* orthorhombic CdAsP (I212121, no. 24), temperature: 600, bands: hse06, carriers: holes, doping: 19: AMSET without the carriers' screening of phonons (r2SCAN's bands fitted to HSE06's, with spin-orbit coupling) Seebeck coefficient with 10¹⁹ holes per cm³ at 600 K by AMSET 415 μV/K, peak power factor with holes at 600 K by AMSET 25.5 μW/(cm K²), peak power factor with holes at 600 K by AMSET along the best axis 37.1 μW/(cm K²), ratio of the best axis's peak power factor with holes at 600 K by AMSET to the worst axis's at that doping 2.5, peak figure of merit with holes at 600 K for an assumed lattice 0.89
* orthorhombic BaTa2Se4 (Pbcm, no. 57), temperature: 600, bands: hse06, carriers: holes, doping: 19: AMSET without the carriers' screening of phonons (r2SCAN's bands fitted to HSE06's, with spin-orbit coupling) Seebeck coefficient with 10¹⁹ holes per cm³ at 600 K by AMSET 351 μV/K, peak power factor with holes at 600 K by AMSET 14.5 μW/(cm K²), peak power factor with holes at 600 K by AMSET along the best axis 21.3 μW/(cm K²), ratio of the best axis's peak power factor with holes at 600 K by AMSET to the worst axis's at that doping 4.0, peak figure of merit with holes at 600 K for an assumed lattice 0.67
* rhombohedral YInS2 (R-3m, no. 166), temperature: 600, bands: hse06, carriers: holes, doping: 19: AMSET without the carriers' screening of phonons (r2SCAN's bands fitted to HSE06's, with spin-orbit coupling) Seebeck coefficient with 10¹⁹ holes per cm³ at 600 K by AMSET 256 μV/K, peak power factor with holes at 600 K by AMSET 2.7 μW/(cm K²), peak power factor with holes at 600 K by AMSET along the best axis 4.7 μW/(cm K²), ratio of the best axis's peak power factor with holes at 600 K by AMSET to the worst axis's at that doping 2.9, peak figure of merit with holes at 600 K for an assumed lattice 0.14
* chalcopyrite silver gallium telluride, temperature: 600, bands: hse06, carriers: holes, doping: 19: AMSET without the carriers' screening of phonons (r2SCAN's bands fitted to HSE06's, with spin-orbit coupling) Seebeck coefficient with 10¹⁹ holes per cm³ at 600 K by AMSET 341 μV/K, peak power factor with holes at 600 K by AMSET 18.8 μW/(cm K²), peak power factor with holes at 600 K by AMSET along the best axis 19.3 μW/(cm K²), ratio of the best axis's peak power factor with holes at 600 K by AMSET to the worst axis's at that doping 1.1, peak figure of merit with holes at 600 K for an assumed lattice 0.63
* CsBiSb (C2/m), temperature: 600, bands: hse06, carriers: holes, doping: 19: AMSET without the carriers' screening of phonons (r2SCAN's bands fitted to HSE06's, with spin-orbit coupling) Seebeck coefficient with 10¹⁹ holes per cm³ at 600 K by AMSET 347 μV/K
* rhombohedral LiZr2Rh2CuPbSn (R3m, no. 160), temperature: 600, bands: hse06, carriers: holes, doping: 19: AMSET without the carriers' screening of phonons (r2SCAN's bands fitted to HSE06's, with spin-orbit coupling) Seebeck coefficient with 10¹⁹ holes per cm³ at 600 K by AMSET 537 μV/K, peak power factor with holes at 600 K by AMSET 81.4 μW/(cm K²), peak power factor with holes at 600 K by AMSET along the best axis 91.2 μW/(cm K²), ratio of the best axis's peak power factor with holes at 600 K by AMSET to the worst axis's at that doping 1.2, peak figure of merit with holes at 600 K for an assumed lattice 2.07
* orthorhombic CuTaWSe4 (Pmn21, no. 31), temperature: 600, bands: hse06, carriers: holes, doping: 19: AMSET without the carriers' screening of phonons (r2SCAN's bands fitted to HSE06's, with spin-orbit coupling) Seebeck coefficient with 10¹⁹ holes per cm³ at 600 K by AMSET 370 μV/K, peak power factor with holes at 600 K by AMSET 39.3 μW/(cm K²), peak power factor with holes at 600 K by AMSET along the best axis 57.6 μW/(cm K²), ratio of the best axis's peak power factor with holes at 600 K by AMSET to the worst axis's at that doping 4.3, peak figure of merit with holes at 600 K for an assumed lattice 1.18
* cubic NiGeS (P213, no. 198), temperature: 600, bands: hse06, carriers: holes, doping: 19: AMSET without the carriers' screening of phonons (r2SCAN's bands fitted to HSE06's, with spin-orbit coupling) Seebeck coefficient with 10¹⁹ holes per cm³ at 600 K by AMSET 246 μV/K, peak power factor with holes at 600 K by AMSET 174.5 μW/(cm K²), peak power factor with holes at 600 K by AMSET along the best axis 174.5 μW/(cm K²), ratio of the best axis's peak power factor with holes at 600 K by AMSET to the worst axis's at that doping 1.0, peak figure of merit with holes at 600 K for an assumed lattice 2.06
* cubic BaCeAs2 (Fd-3m, no. 227), temperature: 600, bands: hse06, carriers: holes, doping: 19: AMSET without the carriers' screening of phonons (r2SCAN's bands fitted to HSE06's, with spin-orbit coupling) Seebeck coefficient with 10¹⁹ holes per cm³ at 600 K by AMSET 522 μV/K, peak power factor with holes at 600 K by AMSET 26.2 μW/(cm K²), peak power factor with holes at 600 K by AMSET along the best axis 26.2 μW/(cm K²), ratio of the best axis's peak power factor with holes at 600 K by AMSET to the worst axis's at that doping 1.0, peak figure of merit with holes at 600 K for an assumed lattice 0.89
* cubic ordered InAs0.25P0.75 (P-43m, no. 215): AMSET without the carriers' screening of phonons (r2SCAN's bands fitted to HSE06's, with spin-orbit coupling) Seebeck coefficient with 10¹⁹ holes per cm³ at 600 K by AMSET 402 μV/K, rate at which polar phonons scatter holes in the pure crystal at 600 K 55.8 per ps, ratio of the best axis's peak power factor with holes at 600 K by AMSET to the worst axis's at that doping 1.0
* tetragonal Li2Ti2NiPdIn2 (P-4m2, no. 115), temperature: 600, bands: hse06, carriers: holes, doping: 19: AMSET without the carriers' screening of phonons (r2SCAN's bands fitted to HSE06's, with spin-orbit coupling) Seebeck coefficient with 10¹⁹ holes per cm³ at 600 K by AMSET 545 μV/K, peak power factor with holes at 600 K by AMSET 80.6 μW/(cm K²), peak power factor with holes at 600 K by AMSET along the best axis 86.5 μW/(cm K²), ratio of the best axis's peak power factor with holes at 600 K by AMSET to the worst axis's at that doping 1.3, peak figure of merit with holes at 600 K for an assumed lattice 2.13
* rhombohedral ordered PbSe0.5S0.5 (R-3m, no. 166), temperature: 600, bands: hse06, carriers: holes, doping: 19: AMSET without the carriers' screening of phonons (r2SCAN's bands fitted to HSE06's, with spin-orbit coupling) Seebeck coefficient with 10¹⁹ holes per cm³ at 600 K by AMSET 209 μV/K, peak power factor with holes at 600 K by AMSET 11.0 μW/(cm K²), peak power factor with holes at 600 K by AMSET along the best axis 11.1 μW/(cm K²), ratio of the best axis's peak power factor with holes at 600 K by AMSET to the worst axis's at that doping 1.0, peak figure of merit with holes at 600 K for an assumed lattice 0.44
* Zn2AuInTe4 (I-42m), temperature: 600, bands: hse06, carriers: holes, doping: 19: AMSET without the carriers' screening of phonons (r2SCAN's bands fitted to HSE06's, with spin-orbit coupling) Seebeck coefficient with 10¹⁹ holes per cm³ at 600 K by AMSET 345 μV/K, peak power factor with holes at 600 K by AMSET 17.3 μW/(cm K²), peak power factor with holes at 600 K by AMSET along the best axis 17.8 μW/(cm K²), ratio of the best axis's peak power factor with holes at 600 K by AMSET to the worst axis's at that doping 1.1, peak figure of merit with holes at 600 K for an assumed lattice 0.66
* orthorhombic CuSbTeSe (Pnma, no. 62), temperature: 600, bands: hse06, carriers: holes, doping: 19: AMSET without the carriers' screening of phonons (r2SCAN's bands fitted to HSE06's, with spin-orbit coupling) Seebeck coefficient with 10¹⁹ holes per cm³ at 600 K by AMSET 422 μV/K, peak power factor with holes at 600 K by AMSET 13.2 μW/(cm K²), peak power factor with holes at 600 K by AMSET along the best axis 20.7 μW/(cm K²), ratio of the best axis's peak power factor with holes at 600 K by AMSET to the worst axis's at that doping 3.2, peak figure of merit with holes at 600 K for an assumed lattice 0.56
* hexagonal Cs2LiBi (P63/mmc, no. 194), temperature: 600, bands: hse06, carriers: holes, doping: 19: AMSET without the carriers' screening of phonons (r2SCAN's bands fitted to HSE06's, with spin-orbit coupling) Seebeck coefficient with 10¹⁹ holes per cm³ at 600 K by AMSET 328 μV/K, peak power factor with holes at 600 K by AMSET 2.5 μW/(cm K²), peak power factor with holes at 600 K by AMSET along the best axis 3.1 μW/(cm K²), ratio of the best axis's peak power factor with holes at 600 K by AMSET to the worst axis's at that doping 2.4, peak figure of merit with holes at 600 K for an assumed lattice 0.14
* triclinic Se8S (P1, no. 1), temperature: 600, bands: hse06, carriers: holes, doping: 19: AMSET without the carriers' screening of phonons (r2SCAN's bands fitted to HSE06's, with spin-orbit coupling) Seebeck coefficient with 10¹⁹ holes per cm³ at 600 K by AMSET 490 μV/K, peak power factor with holes at 600 K by AMSET 25.4 μW/(cm K²), peak power factor with holes at 600 K by AMSET along the best axis 36.4 μW/(cm K²), ratio of the best axis's peak power factor with holes at 600 K by AMSET to the worst axis's at that doping 1.8, peak figure of merit with holes at 600 K for an assumed lattice 1.00